Calculated properties

With DFT-PBEsol, we obtain for tetragonal CrCuPd6 (#123) (remark: not the ground state) a C13 of 165.7 GPa, a C33 of 238.3 GPa, a C44 of 95.95 GPa, a largest atomic spin magnetic moment of 2.617 Bohr magnetons, a polycrystalline Poisson's ratio ν (Hill average) of 0.345 and a polycrystalline longitudinal sound velocity of 5.009 km/s. With DFT-PBEsol, we obtain for tetragonal Hf2FeIr2NiAl2 (#115) a C13 of 187.8 GPa, a C33 of 248.3 GPa, a C44 of 103.0 GPa, a polycrystalline Poisson's ratio ν (Hill average) of 0.352, a polycrystalline longitudinal sound velocity of 4.806 km/s and a polycrystalline shear wave velocity of 2.296 km/s. With DFT (r2SCAN), we obtain for tetragonal Ta2MnPt9 (#123) a C13 of 195.0 GPa, a C33 of 362.4 GPa, a C44 of 133.8 GPa, a largest atomic spin magnetic moment of 4.396 Bohr magnetons, a polycrystalline Poisson's ratio ν (Hill average) of 0.305 and a polycrystalline longitudinal sound velocity of 4.580 km/s. With BEEF-vdW, we obtain for rhombohedral SrCaNI (#166) a C13 of 18.81 GPa, a C33 of 83.23 GPa, a C44 of 22.65 GPa, a polycrystalline Poisson's ratio ν (Hill average) of 0.252, a polycrystalline longitudinal sound velocity of 4.257 km/s and a polycrystalline shear wave velocity of 2.451 km/s. With GFN1-xTB (tight binding), we obtain for trigonal ordered Ge0.2Si0.8C (#156) a C13 of 82.22 GPa, a C33 of 431.6 GPa, a C44 of 110.2 GPa, a polycrystalline Poisson's ratio ν (Hill average) of 0.230, an empirically estimated Vickers hardness of 19.58 GPa and a polycrystalline longitudinal sound velocity of 10.21 km/s. With DFT-PBEsol, we obtain for tetragonal TaOF2 (#123) a C13 of 30.05 GPa, a C33 of 587.2 GPa, a C44 of 25.43 GPa, a polycrystalline Poisson's ratio ν (Hill average) of 0.353, a polycrystalline longitudinal sound velocity of 5.976 km/s and a polycrystalline shear wave velocity of 2.847 km/s. Calculations on kotulskite (PdTe) (P63/mmc) with DFT (LDA) yield a C13 of 91.34 GPa, a C33 of 178.4 GPa, a C44 of 27.31 GPa, a polycrystalline Poisson's ratio ν (Hill average) of 0.397, a polycrystalline longitudinal sound velocity of 4.102 km/s and a polycrystalline shear wave velocity of 1.694 km/s. Calculations on tetragonal TiPd2In (#123) with DFT-PBEsol yield a C13 of 121.8 GPa, a C33 of 174.7 GPa, a C44 of 53.73 GPa and a polycrystalline Poisson's ratio ν (Hill average) of 0.385. With DFT-PBEsol, we obtain for tetragonal BeIn2SiN4 (#121) a C13 of 134.6 GPa, a C33 of 264.9 GPa, a C44 of 109.8 GPa, a polycrystalline Poisson's ratio ν (Hill average) of 0.285, a polycrystalline longitudinal sound velocity of 6.989 km/s and a polycrystalline shear wave velocity of 3.833 km/s. Calculations on Ti2ScN (R-3m) (on the lattice of Ti2GaN) with DFT (r2SCAN) yield a C13 of 116.8 GPa, a C33 of 316.0 GPa, a C44 of 40.32 GPa, a polycrystalline Poisson's ratio ν (Hill average) of 0.336, a polycrystalline longitudinal sound velocity of 7.552 km/s and a polycrystalline shear wave velocity of 3.754 km/s. Calculations on trigonal Be3ZnS2Te2 (#156) with DFT-PBEsol yield a C13 of 33.24 GPa, a C33 of 160.1 GPa, a C44 of 32.64 GPa, a polycrystalline Poisson's ratio ν (Hill average) of 0.258, a polycrystalline longitudinal sound velocity of 5.227 km/s and a polycrystalline shear wave velocity of 2.984 km/s. Calculations on rhombohedral Rb2KCu3P2 (#166) with DFT-PBEsol yield a C13 of 21.35 GPa, a C33 of 54.09 GPa, a C44 of 11.40 GPa, a median optical excitation energy of 3.481 eV, a polycrystalline Poisson's ratio ν (Hill average) of 0.347 and a polycrystalline longitudinal sound velocity of 3.187 km/s. Calculations on trigonal MgAt2 (#164) with r²SCAN+D3(BJ) yield a C13 of 6.35 GPa, a C33 of 21.65 GPa, a C44 of 5.40 GPa and a polycrystalline Poisson's ratio ν (Hill average) of 0.261. With DFT-PBEsol, we obtain for tetragonal RhCo2Ir2Al5 (#123) (same cell size and shape as RhCo2Ni2Al5) a C13 of 190.6 GPa, a C33 of 425.7 GPa, a C44 of 164.8 GPa, a largest atomic spin magnetic moment of 0.215 Bohr magnetons, a polycrystalline Poisson's ratio ν (Hill average) of 0.273 and a polycrystalline longitudinal sound velocity of 6.738 km/s. Calculations on CaSn2S3 (P-3m1) with WC yield a C13 of 48.07 GPa, a C33 of 94.98 GPa, a C44 of 51.41 GPa, a polycrystalline Poisson's ratio ν (Hill average) of 0.266, a polycrystalline longitudinal sound velocity of 5.009 km/s and a polycrystalline shear wave velocity of 2.828 km/s. Calculations on tetragonal MgCd2ZnS4 (#111) with GAM yield a C13 of 44.35 GPa, a C33 of 70.33 GPa, a C44 of 31.52 GPa, a polycrystalline Poisson's ratio ν (Hill average) of 0.317, a polycrystalline longitudinal sound velocity of 4.667 km/s and a polycrystalline shear wave velocity of 2.417 km/s.